At the B3LYP-D4/C-PCM level, the second intermediate in the aqueous cleavage of the Si-C bond of SiF3-C≡CH (a cluster model of a low-k film, as made or after a plasma) by OH⁻ (3 further explicit waters, etchant at 1 mol/L, associative path; at this point: with the bond broken and a new group on the center) shows a Si(central)–C(leaving) bond length of 3.794 Å, a Si–O distance to the incoming group of 1.575 Å and an angle between the newly bound group and the leaving group at the reaction center of 79 °. According to HSE06 on r2SCAN geometries, an O atom (bonded to 2 Ga and 1 Zn; to 3 Ga and 1 Zn without the defect; 3.19 Å from the defect) at interstitial H (charge +1; as a hydroxyl; nearest metals Ga at 2.4 Å, Ga at 2.4 Å, Ga at 2.6 Å, Zn at 2.7 Å and Zn at 3.1 Å) in amorphous Ga-Zn mixed oxide with a molar Ga-to-Zn ratio of 5:1 (remark: such values missed their lab check; a learned potential made the glass) has a C_Q(¹⁷O) of 4.48 MHz. At the HSE06 on r2SCAN geometries level, an O atom (bonded to 4 In; 3.35 Å from the defect) at an O vacancy (charge +2; the missing O was bonded to 2 In and 1 Ga; nearest metals Ga at 2.1 Å, In at 2.5 Å, In at 2.7 Å, In at 3.1 Å and In at 3.2 Å) in amorphous In-Ga mixed oxide with a molar In-to-Ga ratio of 3:1 (remark: such values missed their lab check; a learned potential made the glass; the sign means little, as η is near 1) shows a C_Q(¹⁷O) of -1.28 MHz. At the optB88-vdW//rev-vdW-DF2 level, the reaction Al(CH3)3* → Al(CH3)2* + CH3* on Al-terminated RuAl(100) precovered with 11.2 CO per nm² (1.07 nm² cell) (remark: the same calculation in rev-vdW-DF2 missed its lab check on clean surfaces' barriers; it may split as it lands; the surface itself rearranges; the layer rearranges into a higher form than its reference, and a lower one may exist; the path may rise further; only an estimate, as no saddle converged) shows an E_TS − E_IS, with the adsorbed reactant as initial state of 4.63 eV. At the PBEsol ΔSCF on r2SCAN geometries level, a Ti atom (bonded to 3 N at 2.08 to 2.09 Å and 2 O at 2.17 to 2.28 Å; 3.3 Å from the defect's centre; in the electrode's outer plane that the polarization points towards) at H on O's site (1.9 Å into the orthorhombic Hf0.5Zr0.5O2 from the electrode's outer plane that the polarization points towards) in a stack of TiN(111)/orthorhombic Hf0.5Zr0.5O2/TiN(111) stack with 5.6 additional O atoms per nm² (remark: atoms' shifts narrowly missed their lab check; one small model of the interface; the oxide has a head-to-head domain wall) shows a ΔBE (Ti 2p, same atom, with defect minus without) of -0.20 eV, a Ti 2p chemical shift due to initial-state effects, relative to the same atom in the defect-free system of -0.29 eV and a final-state relaxation contribution to the Ti 2p BE shift vs. the same atom with no defect of 0.09 eV. At the r2SCAN level, Nb self-diffusion along the Σ5 (310)[001] symmetric tilt grain boundary in bcc Nb (remark: this method missed its lab check; may depend on the cell's width) shows an activation energy for diffusion along [1-30] (including any defect formation energy) of 1.36 eV and an activation energy in the easiest direction minus the bulk value of -3.07 eV. According to r2SCAN+rVV10, the band of the scissor of NH2 bonded to N and Ru (one mode per cell) at the reacting site after the step O-Ru(EtCp)* + N2H4 → O-Ru(NHNH2)* + EtCpH (earlier: Ru(EtCp)(dmpd) binds at O-H and loses dmpd as Hdmpd; dmpd = 2,4-dimethylpentadienyl) on (101) surface of α-cristobalite SiO2 with 4.9 Q³ silanols/nm² (1.6 nm² cell) (remark: not checked against measurements; the product may have lower forms) has a surface-normal component of the infrared intensity per cell of 2.1 km/mol. According to PBEsol ΔSCF on r2SCAN+rVV10 geometries, a surface Al atom (bonded to 3 O, and to Cl of the adsorbate; 1.7 Å below the adsorbate-free surface's top heavy atom) beside reacted SiH2Cl2 (split into ClH3OSi (with OH from the slab, with no bond to the surface) and Cl (on Al)) on hydroxylated (0001) surface of α-Al2O3 with OH coverages of 5.1 nm⁻² (terminal) and 5.1 nm⁻² (bridging) (coverage 0.73 per nm²) (remark: its lab check passed, but had no case like this; its calibration, in a metal, may not carry over; other products may be lower) has a BE(Al 2p3/2) relative to E_vac of the surface prior to adsorption (single-line experimental calibration) of 79.59 eV. At the ωB97X-D3(BJ) level, the transition state of the gas-phase ligand exchange Ru(MeCp)2 + AlCl3 → Ru(MeCp)Cl + Al(MeCp)Cl2 (singlet path, step 1 of 2) shows an abs(ν_imag) of 132 cm-1 and a total Hirshfeld charge of the reactant 1 fragment of 0.36 e. At the HSE06 on r2SCAN geometries level, an O atom (bonded to 3 In and 1 Zn; 3.24 Å from the defect) at an O vacancy (charge +2; the missing O was bonded to 2 In, 1 Ga and 1 Zn; nearest metals In at 2.4 Å, In at 2.5 Å, Ga at 2.6 Å, Zn at 2.9 Å and Zn at 3.0 Å) in amorphous phase of In-Ga-Zn-O with 3:2:1 cation stoichiometry (remark: such values missed their lab check; a learned potential made the glass) shows a C_Q(¹⁷O) of -3.79 MHz. According to transition-state theory on rev-vdW-DF2//r2SCAN+rVV10, the reaction O-Zr(C5H5)(NMe2)2* + H2O → O-Zr(C5H5)(NMe2)(OH)* + HNMe2 (co-reactant's ligand exchange; following O-H* + ZrCp(NMe2)3 → O-Zr(C5H5)(NMe2)2* + HNMe2; the grafted Zr is bonded to two O of the surface) on non-crystalline InGaZnO4 with 6.9 surface OH per nm² (1.16 nm² cell) (remark: r2SCAN+rVV10 missed its lab check on barriers; a higher saddle may lie on the way; a lower path may exist; one patch of a glass that a learned potential made; the products lie above the transition state; the saddle may be that of another motion) has a log10 of the gas-surface reaction rate in s⁻¹ per free site at a reactant gas pressure of 1 Torr and 100 °C of 3.5, a log10 of the gas-surface reaction rate in s⁻¹ per free site at a reactant gas pressure of 1 Torr and 200 °C of 3.3, a log10 of the gas-surface reaction rate in s⁻¹ per free site at a reactant gas pressure of 1 Torr and 300 °C of 3.2, a log10 of the gas-surface reaction rate in s⁻¹ per free site at a reactant gas pressure of 1 Torr and 400 °C of 3.1, a base-10 logarithm of the rate constant (s⁻¹) at 100 °C, with the adsorbed state as the initial state of 3.6 and a base-10 logarithm of the rate constant (s⁻¹) at 200 °C, with the adsorbed state as the initial state of 5.7. At the rev-vdW-DF2 level, SiCl4 adsorbed on Si-terminated tetragonal MoSi2(112) precovered with 4.0 PF3 per nm² (1.24 nm² cell) (remark: the surface itself rearranges; the layer rearranges into a lower form than its reference; an adsorbed state may be short-lived; the layer has a lower arrangement that the search missed; the search may have missed a lower arrangement of the layer) shows a longest intra-adsorbate Cl-Si bond length of 2.04 Å. At the ωB97X-D3(BJ) level, the gas-phase abstraction Rh(EtCp)(cod) + OH → Rh(cyclo[C(CHCH3)CHCHCHCH])(cod) + H2O (cod: 1,5-cyclooctadiene) shows an entropy of activation at 298 K and 1 bar (doublet pathway, from separated reactants) of -144.4 J/(mol K) and a ΔZPE‡ (doublet, relative to separated reactants) of -4.9 kJ/mol. According to r2SCAN molecular dynamics, one impact of a neutral 75 eV Ar atom on Si(100)-(2×1):Br with one Br per dimer Si atom (incident along the normal, aimed at a point 0.1 Å from the highest Si atom, on a line that passes 0.77 Å from Br 2.1 Å above the top and 0.10 Å from Si at the top, slab at 0 K, depths below the host's highest atom, negative above it) (remark: the total energy wasn't well conserved; one trajectory, not a mean) has a potential energy change ΔV at 0.7 fs along the trajectory of -0.01 eV, a potential energy change ΔV at 4.1 fs along the trajectory of 0.04 eV, a potential energy change ΔV at 7.5 fs along the trajectory of 0.73 eV, a potential energy change ΔV at 11 fs along the trajectory of 5.32 eV, a potential energy change ΔV at 14.7 fs along the trajectory of 23.87 eV and a potential energy change ΔV at 17.4 fs along the trajectory of 35.14 eV. According to rev-vdW-DF2, the band of the Ti-O stretch of OH bonded to Ti (the lower in wavenumber of 2 such; 3 modes per cell) on hydroxylated anatase TiO2(001), with 4.7 terminal OH per nm² (1.3 nm² cell) (remark: the real surface's full reconstruction is left out) has an average length of the stretching bonds of 1.853 Å. At the binary-encounter-Bethe (BEB) theory on Hartree-Fock orbitals with an ωB97M-V threshold level, gaseous AsO2Cl (name: chlorodioxoarsenic) (remark: this method missed its lab check) shows a maximum total electron ionization cross section σ_max of 7.95 Å². According to r2SCAN, an H at an O vacancy site in amorphous In Ti oxide with In and Ti in the atomic ratio 5:1 (charge -1, with H bonded to Ti at 1.75 Å, In at 1.94 Å, and 2.15 Å from the nearest O) (remark: a learned potential made the glass; this method's wavenumbers just missed their lab check) has an ω_max of H (harmonic) of 1668 cm-1 and a Bader net charge on hydrogen of -0.50 e. At the r2SCAN level, cubic Mo3Si (Pm-3n, no. 223) (Cr3Si-type structure, in shear on (001) along [010], other stresses relaxed) (remark: past the first instability in r2SCAN) shows a min. phonon freq. (31.5% shear strain, small-supercell q-points, excl. Γ acoustic modes, imaginary if < 0) of -1.42 THz. According to PBEsol with spin–orbit coupling + Landauer transport, Mg at the Σ3 (111)[1-10] symmetric tilt grain boundary in bcc W (substituting for W, 5.75 solute atoms per nm²) (remark: the same calculation in r2SCAN missed its lab check on pure metals' clean boundaries; may not be converged) has a RA_doped − RA_clean of 1.01 fΩ m², an AR of 2.45 fΩ m², a R̄ of 66.0 % and a specific Landauer conductance (per unit area) of 0.2697 ×10¹⁵ S/m². At the r2SCAN level, an In atom (with a share of the trapped electrons; neighbours O at 2.16, 2.19, 2.20 and 2.30 Å; nearest metal In at 2.77 Å; 4.82 Å from the defect) at interstitial H (charge -1; as a hydroxyl; nearest metals In at 2.4 Å, In at 2.5 Å, In at 2.5 Å, In at 2.6 Å and Ga at 3.0 Å) in amorphous In-Ga oxide (In:Ga = 2:1) (remark: not checked against measurements; a learned potential made the glass; metals trap two of the electrons, and in HSE06 such forms are almost never as stable as charge +1; includes a lasting rearrangement of the glass; without the cell's charged background, about 0.2 eV higher per unit of positive charge; with the core hole its sign may differ) shows an initial-state chemical shift of the In 1s binding energy from its mean in the defect-free film of 0.40 eV and an In 1s binding energy shift without final-state effects, relative to the same atom in the absence of the defect of 0.46 eV. At the ωB97X-D3(BJ) level, gaseous CoCp(SMe2)⁺ (quartet, cation of: (cyclopentadienyl)(dimethyl sulfide)cobalt) shows a ZPVE of 4.438 eV. At the PW6B95-D3(BJ)//ωB97X-D3(BJ) level, the gas-phase oxidative addition Ru(Me-amd)2(CO) + N2H4 → Ru(Me-amd)2(NH2)2(CO) (Me-amd: N,N'-dimethylacetamidinate) (remark: the same calculation in ωB97M-V missed its lab check on activation energies; spin-contaminated) shows an activation enthalpy at 298 K relative to the separated reactants on the singlet surface of 150.6 kJ/mol. At the ωB97M-V/SMD//B3LYP-D4 level, the aqueous oxidation of the Si-Ge bond of Si(OH)2-Ge on an edge of a ten-atom cage cut from silicon and capped with H, as on a (100) face, with Si elsewhere (a cluster model of SiGe) by H2O2 (3 further explicit waters, etchant at 1 mol/L, multistep oxidation) (remark: this method missed its lab check; the change with temperature is unreliable; ωB97M-V's barriers for Ge and SiGe are far above those from measured etch rates) shows a Gibbs free energy barrier at 80 °C (largest rise from the reactants or any preceding minimum) of 91.5 kJ/mol and a log10 of the reaction rate per bond in 1/s from the Eyring equation at 80 °C with 1 M etchant of -0.7. According to LDA on PBEsol geometries, a random distribution of Hf on the Al sublattice of cubic Al (Fm-3m, no. 225) (12.0 per 100 lattice sites) has a N(E_F) of 0.46 states/(eV atom). According to RPBE, Cu substituting for Si at the Σ9 (221)[1-10] symmetric tilt grain boundary in fluorite CoSi2 (one solute atom per 1.27 nm²) (remark: not checked against measurements) has a change in ideal work of separation per segregant atom, Rice-Wang thermodynamic model, segregant remaining at its as-fractured site (negative if embrittling) of 0.08 eV. At the PBEsol on HSE06 geometries level, a pair made of substitutional fluorine on the oxygen site and substitutional aluminum on the silicon site (F(O)–Al(Si)) in zircon-type HfSiO4 (charge -1, spin 1/2, about Cs symmetry, nucleus: Al with 3 O at 1.70 Å and 1 F at 1.74 Å, part of the defect, 3.84 Å from the atom with the most spin) (remark: this charge is never the stable one; the isotropic part lacks core polarization) shows an isotropic component of the aluminum-27 hyperfine interaction of -0.01 MHz and a ²⁷Al dipolar hyperfine coupling b (A_∥ = a_iso + 2b) of 0.16 MHz. At the r2SCAN on HSE06 geometries level, substitutional antimony on the yttrium site (Sb(Y)) in cubic Y2O3 (charge -3, spin 1/2, on the Y site with 6 O at a mean 2.28 Å, about C2 symmetry, nucleus: Y with 6 O at 2.15 to 2.36 Å, 3.67 Å from the atom with the most spin, mean of 2 alike) (remark: this charge is never the stable one) shows a Voronoi spin population of the atom of 0.005 electrons. According to HSE06 on r2SCAN geometries, a Zn atom (bonded to 4 O; 1.95 Å from the defect) at an O vacancy (charge +2; the missing O was bonded to 1 In and 4 Zn; nearest metals Zn at 2.0 Å, Zn at 2.1 Å, Zn at 2.3 Å, In at 2.4 Å and Zn at 3.0 Å) in amorphous In-Zn mixed oxide with a molar In-to-Zn ratio of 1:3 (remark: such values missed their lab check; a learned potential made the glass; includes a lasting rearrangement of the glass) has a ⁶⁷Zn NQCC (C_Q) of -21.4 MHz. According to HSE06, Ti on Mg's site in MgAl2O4 spinel (Fd-3m) (remark: a further charge may be stable; this method missed its lab check) has a highest stable defect charge state of 2 e and a lowest thermodynamically stable charge state of 0.00 e. At the r2SCAN+rVV10//rev-vdW-DF2 level, the reaction Pt(CH2CHCH2)2* → Pt(CH2CHCH2)* + CH2CHCH2* on Si-terminated PtSi(011) (axes b < a < c) precovered with 5.7 Cl per nm² (1.58 nm² cell) (remark: the same calculation in rev-vdW-DF2 missed its lab check on clean surfaces' barriers; the saddle is mainly another motion than the bond's breaking) shows an E_TS − E_IS, with the adsorbed reactant as initial state of 0.51 eV, an apparent activation barrier, referenced to the gas-phase reactant of -0.32 eV and a ΔΔE_TS (covered − clean, each vs. gas phase) of 3.56 eV. According to HSE06 on r2SCAN geometries, an In atom (bonded to 5 O; 3.20 Å from the defect) at interstitial H (charge -1; as H on metal; nearest metals In at 1.8 Å, In at 2.0 Å, Ga at 2.8 Å, Ga at 2.8 Å and In at 3.2 Å) in amorphous In-Ga mixed oxide with a molar In-to-Ga ratio of 1:5 (remark: such values missed their lab check, which had only other elements; a learned potential made the glass; usually not the lowest form at this charge; includes a lasting rearrangement of the glass) has a ¹¹⁵In NQCC (C_Q) of -278 MHz. According to HSE06-D3(BJ) on r2SCAN+rVV10 geometries, one C atom on free-standing monolayer 1H-WS2 with two S vacancies, one in each face and as close as they can be (remark: barely checked against measurements) has a binding energy at the most stable site (relative to the free atom, positive if bound) of 8.32 eV and a ΔE vs a pristine-sheet adatom (deepest site) of -6.60 eV.